formula	space group	system	theory	remark	result	experiment
TiWTa2Ge4Si4	C222, No. 21	-	DFT (r2SCAN)	-	enthalpy of formation -0.22 eV/atom	-
Janus SnSSe	P3m1	P substituting for Se, under +0.75% of biaxial strain in the (0001) plane, 1 in 9	HSE03	doubtful	net μ_spin per cell 1 μ_B	-
VO2	Pnma, No. 62	(001)-oriented surface, thickness t = 16.8 Å	DFT-PBEsol	-	magnetization M 0.33 μB per atom	-
chalcopyrite CuGaSe2	-	Pb_{Ga} center, substitution level 1/8	MACE-MPA-0 (machine-learned potential)	-	energy of substitution 1.28 eV	-
CoMg2Zn2O5	Imm2, No. 44	-	DFT (LDA)	-	largest atomic spin magnetic moment 2.483 μ_B	-
TaSi3C4	P3m1, No. 156	N_{C} center (site 2 of 8), x_N = 12.5%	rSCAN	-	N(E) within ~0.4 eV of E_F 0.192 states/eV per atom	-
zinc-blende CdSe	F-43m, No. 216	(110)-oriented surface, thickness t = 11.0 Å	WC	-	calculated band-gap energy 1.17 eV	bulk CdSe (sphalerite, F-43m): band gap = 1.7 eV (300 K, direct)
Nb2VSi6	C222, No. 21	(001)-oriented surface, thickness t = 13.0 Å	DFT-PBEsol	-	calculated band-gap energy 0.00 eV	-
In2Al2PAs3	Cm, No. 8	-	DFT (LDA)	-	enthalpy of formation -0.33 eV/atom	-
tetragonal rutile SnO2	-	(100)-oriented surface, thickness t = 11.9 Å	PW91	-	CBM depth below vacuum 6.61 eV	SnO2 (P42/mnm): electron affinity = 4.3 eV
Ga4AsN3	P-43m, No. 215	-	RPBE	-	average volume per atom 14.7 Å^3/atom	-
TaNbN	P31m	-	DFT (r2SCAN)	-	N(E) within ~0.4 eV of E_F 0.368 states/eV per atom	-
rock-salt AgCl	Fm-3m	(001) surface, 8.4 Å film	DFT-PBE	-	CBM depth below vacuum 4.43 eV	AgCl (Fm-3m): electron affinity = 3 eV
Al3Cu	Pm-3m, No. 221	-	DFT (r2SCAN)	-	shear sound speed (polycrystalline) 3.317 km/s; Θ_D (elastic) 451.3 K	-
Nb4CN3	Fmm2, No. 42	neutral V_{Nb} center (next to 2 C and 4 N), 24-atom simulation cell, with respect to the elemental phases	WC	doubtful: it includes the strain energy of another functional's geometry	formation energy E_f 4.41 eV	-
CdI2-type FeBr2	-	-	r²SCAN+rVV10	-	cell parameter a 3.702 angstrom; unit-cell parameter c 6.213 angstrom; mass density 4.856 g/cm^3; average nearest-neighbor distance 2.604 angstrom; average spacing between adjacent layers 6.213 angstrom	a = 3.748 Å (C6), density = 4.636 g/cm³ (C6)